gas-phase dissociative ionization e⁻ + ZnMe(CH2tBu) → ZnMe + CH2tBu⁺ (rearranged) + 2 e⁻ / B2GP-PLYP-D3(BJ)//ωB97X-D3(BJ) (remark: not checked against measurements) / thermochemical threshold energy at 0 K 9.43 eV
gas-phase EI fragmentation pathway RuF2(CO) + e⁻ → RuF(CO) + F⁺ + 2e⁻ / CCSD(T)//ωB97X-D3(BJ) (remark: not checked against measurements) / thermochemical threshold energy at 0 K 21.54 eV
GeCl2I⁺ + Cl + 2e⁻ channel in electron ionization of gaseous GeCl3I / B2GP-PLYP-D3(BJ)//ωB97X-D3(BJ) (remark: not checked against measurements) / thermochemical threshold energy at 0 K 11.73 eV
e + HCNH → CH + NH+ + 2e (dissociative ionization, gas phase), parent molecule: iminomethyl radical / CCSD(T)//ωB97X-D3(BJ) (remark: not checked against measurements; a ground state's spin is unsure; spin-contaminated) / thermochemical threshold energy at 0 K 20.38 eV
electron-induced heterolytic cleavage GeCl(NH2) → Ge(NH2)⁺ + Cl⁻ in the gas phase / B2GP-PLYP-D3(BJ)//ωB97X-D3(BJ) (remark: not checked against measurements) / thermochemical threshold energy at 0 K 7.45 eV
dissociative electron attachment to gas-phase RuClBr3 yielding Br⁻ and RuClBr2 / r2SCAN-D4//ωB97X-D3(BJ) (remark: not checked against measurements) / thermochemical threshold energy at 0 K -1.13 eV
gas-phase dissociative ionization e⁻ + SiMe3(NiPr2) → SiMe3 + NiPr2⁺ (rearranged) + 2 e⁻ / PBE0-D3(BJ)//ωB97X-D3(BJ) (remark: not checked against measurements) / thermochemical threshold energy at 0 K 8.87 eV
gas-phase dissociative electron attachment e⁻ + InH(OEt) → InH⁻ + OEt / r2SCAN-D4//ωB97X-D3(BJ) (remark: not checked against measurements; a structure keeps a stray imaginary mode) / thermochemical threshold energy at 0 K 1.41 eV
gas-phase dissociative ionization e⁻ + AlMe3(PMe3) → AlMe2(PMe3) + CH3⁺ + 2 e⁻ / B2GP-PLYP-D3(BJ)//ωB97X-D3(BJ) (remark: not checked against measurements) / thermochemical threshold energy at 0 K 13.28 eV
the gas-phase dissociative electron attachment e⁻ + InH2(NEt2) → InH2 + NEt2⁻ / PBE0-D3(BJ)//ωB97X-D3(BJ) (remark: not checked against measurements) / thermochemical threshold energy at 0 K 1.93 eV
e + SiH2(NH2) → NH2 + SiH2+ + 2e (dissociative ionization, gas phase) / r2SCAN-D4//ωB97X-D3(BJ) (remark: not checked against measurements) / thermochemical threshold energy at 0 K 12.51 eV
gas-phase ion-pair formation e⁻ + Ru(CO)4(NMe3) → Ru(CO)4⁻ + NMe3⁺ + e⁻ / B2GP-PLYP-D3(BJ)//ωB97X-D3(BJ) (remark: not checked against measurements) / thermochemical threshold energy at 0 K 6.92 eV
gas-phase dissociative ionization e⁻ + GeMeCl → GeMe⁺ + Cl + 2 e⁻ / B2GP-PLYP-D3(BJ)//ωB97X-D3(BJ) (remark: not checked against measurements) / thermochemical threshold energy at 0 K 11.09 eV
reaction CF3COOH(g) + e⁻ → CF3CO⁻(g) + OH(g), parent molecule: trifluoroacetic acid / PBE0-D3(BJ)//ωB97X-D3(BJ) (remark: not checked against measurements) / thermochemical threshold energy at 0 K 3.26 eV
the gas-phase dissociative electron attachment e⁻ + LaOCl → LaO + Cl⁻ / r2SCAN-D4//ωB97X-D3(BJ) (remark: not checked against measurements) / thermochemical threshold energy at 0 K 1.41 eV
reaction WCl5(AsH3)(g) + e⁻ → WCl5⁻(g) + AsH3(g) / B2GP-PLYP-D3(BJ)//ωB97X-D3(BJ) (remark: not checked against measurements) / thermochemical threshold energy at 0 K -2.57 eV
gas-phase DEA reaction PtCl2 + e⁻ → PtCl⁻ + Cl / CCSD(T)//ωB97X-D3(BJ) (remark: not checked against measurements) / thermochemical threshold energy at 0 K 1.14 eV
the gas-phase dissociative electron attachment e⁻ + ReH2 → ReH + H⁻ / B2GP-PLYP-D3(BJ)//ωB97X-D3(BJ) (remark: not checked against measurements; a ground state's spin is unsure) / thermochemical threshold energy at 0 K 1.95 eV
gas-phase DEA reaction NbCl4 + e⁻ → NbCl3⁻ + Cl / B2GP-PLYP-D3(BJ)//ωB97X-D3(BJ) (remark: not checked against measurements) / thermochemical threshold energy at 0 K 2.13 eV
gas-phase ion-pair formation e⁻ + InH2Et → InH2⁻ + C2H5⁺ + e⁻ / r2SCAN-D4//ωB97X-D3(BJ) (remark: not checked against measurements) / thermochemical threshold energy at 0 K 9.18 eV
electron-induced heterolytic cleavage BH2(NH2) → BH(NH2)⁺ + H⁻ in the gas phase / PBE0-D3(BJ)//ωB97X-D3(BJ) (remark: not checked against measurements) / thermochemical threshold energy at 0 K 10.80 eV
gas-phase dissociative electron attachment e⁻ + SeCl(NMe2) → Se(NMe2) + Cl⁻ / r2SCAN-D4//ωB97X-D3(BJ) (remark: not checked against measurements) / thermochemical threshold energy at 0 K -1.00 eV
dissociative electron ionization of gaseous Si(CF3)3 to CF3, rearranged Si(CF3)2⁺ and 2e⁻ / B2GP-PLYP-D3(BJ)//ωB97X-D3(BJ) (remark: not checked against measurements) / thermochemical threshold energy at 0 K 10.03 eV
dissociative electron attachment to gas-phase N2H4 yielding H⁻ and N2H3, parent molecule: hydrazine / B2GP-PLYP-D3(BJ)//ωB97X-D3(BJ) (remark: not checked against measurements) / thermochemical threshold energy at 0 K 2.85 eV